PtSe (space group P42/mmc) (temperature: 300) was studied in Boltzmann equation in r²SCAN, where its mean lattice thermal conductivity in r2SCAN at 300 K equals 38.0 W/(m K), its lattice thermal conductivity in its worst direction at 300 K by the Boltzmann equation in r2SCAN equals 34.42 W/(m K), its ratio of the best direction's lattice thermal conductivity to the worst's at 300 K by the Boltzmann equation in r2SCAN equals 1.15, its mean width of the phonons, as a share of their frequency, at 300 K by the Boltzmann equation in r2SCAN equals 0.34 % and its share of the lattice thermal conductivity that is tunnelling between modes at 300 K by the Boltzmann equation in r2SCAN equals 0.20 %. orthorhombic GeSiO₄ (space group C222₁, no. 20) (temperature: 300) was studied in Boltzmann equation in r²SCAN, where its mean lattice thermal conductivity in r2SCAN at 300 K equals 5.08 W/(m K), its lattice thermal conductivity in its worst direction at 300 K by the Boltzmann equation in r2SCAN equals 3.88 W/(m K), its ratio of the best direction's lattice thermal conductivity to the worst's at 300 K by the Boltzmann equation in r2SCAN equals 1.80, its mean width of the phonons, as a share of their frequency, at 300 K by the Boltzmann equation in r2SCAN equals 2.70 % and its share of the lattice thermal conductivity that is tunnelling between modes at 300 K by the Boltzmann equation in r2SCAN equals 9.00 %. Measurements on ZnGeP2 (I-42d) find a thermal conductivity of 0.35 W/(cm K) (chalcopyrite, single crystal). chalcopyrite ZnGeP₂ (space group I4̄2d, no. 122) (temperature: 300) was studied in Boltzmann equation in r²SCAN, where its mean lattice thermal conductivity in r2SCAN at 300 K equals 41.3 W/(m K), its lattice thermal conductivity in its worst direction at 300 K by the Boltzmann equation in r2SCAN equals 41.28 W/(m K), its ratio of the best direction's lattice thermal conductivity to the worst's at 300 K by the Boltzmann equation in r2SCAN equals 1.00, its mean width of the phonons, as a share of their frequency, at 300 K by the Boltzmann equation in r2SCAN equals 0.72 % and its share of the lattice thermal conductivity that is tunnelling between modes at 300 K by the Boltzmann equation in r2SCAN equals 0.50 %. GaGe2Si4As (space group Pmm2) (temperature: 300) was studied in Boltzmann equation in r²SCAN, where its mean lattice thermal conductivity in r2SCAN at 300 K equals 50.0 W/(m K), its lattice thermal conductivity in its worst direction at 300 K by the Boltzmann equation in r2SCAN equals 39.70 W/(m K), its ratio of the best direction's lattice thermal conductivity to the worst's at 300 K by the Boltzmann equation in r2SCAN equals 1.48, its mean width of the phonons, as a share of their frequency, at 300 K by the Boltzmann equation in r2SCAN equals 0.40 % and its share of the lattice thermal conductivity that is tunnelling between modes at 300 K by the Boltzmann equation in r2SCAN equals 0.16 %.